Calculated properties

At the r2SCAN level, B trapped at a vacancy of Co in cobalt disilicide in Fm-3m (B coordinated by 8 Si) shows a lowest of the three local vibrational mode energies of B (host atoms fixed) of 50 meV, an intermediate ħω of the three localized B modes in a rigid host lattice of 50 meV and a ħω_max of the three B modes (fixed host) of 50 meV.

At the r2SCAN level, B trapped at a vacancy of O in RuO2 in P42/mnm (B next to 4 O) (remark: run without spin, though r2SCAN would give the crystal moments) shows a lowest of the three local vibrational mode energies of B (host atoms fixed) of 91 meV, an intermediate ħω of the three localized B modes in a rigid host lattice of 103 meV and a ħω_max of the three B modes (fixed host) of 104 meV.

According to r2SCAN, B in an interstitial position (B_i) in Nb4N3 in I4/mmm (lowest-energy site, B coordinated by 6 Nb) has a lowest of the three local vibrational mode energies of B (host atoms fixed) of 79 meV, an intermediate ħω of the three localized B modes in a rigid host lattice of 79 meV and a ħω_max of the three B modes (fixed host) of 93 meV.

According to r2SCAN, migration of the B interstitial in tantalum hemicarbide in P-3m1 (highest saddle point for 3D diffusion, B coordinated by 6 Ta and 1 C, host C displaced from lattice sites) has a lowest of the three local vibrational mode energies of B (host atoms fixed) of 82 meV, an intermediate ħω of the three localized B modes in a rigid host lattice of 85 meV and a ħω_max of the three B modes (fixed host) of 89 meV.

At the r2SCAN level, B trapped at a vacancy of Zr in zirconium carbide in Fm-3m (B coordinated to 4 C, host C in off-lattice positions) shows a lowest of the three local vibrational mode energies of B (host atoms fixed) of 40 meV, an intermediate ħω of the three localized B modes in a rigid host lattice of 51 meV and a ħω_max of the three B modes (fixed host) of 88 meV.